Computed values

compound & space group & system & method & total spin population on the Cu atoms [electrons] & total spin population on the O atoms [electrons] & total spin population on the Zr atoms [electrons] \\
\hline
monoclinic ZrO2 & P2_1/c, No. 14 & Cu_Zr, q = 0, S = 1/2, approximately C1 symmetry & r²SCAN on HSE06 geometries & 0.00 & 1.03 & -0.04 \\